Simulation summary

Within r2SCAN meta-GGA, Ca2Sn2SbP (space group No. 99) is found to have an out-of-plane (c-axis) ρλ product of 135.0 10⁻¹⁶ Ω m².